DFT results

free-standing 2H-MoS₂ monolayer with an adsorbed Cu atom was studied in rev-vdW-DF2 (remark: not checked against measurements), where its binding energy of the free neutral atom to the sheet (positive if bound) equals 1.41 eV.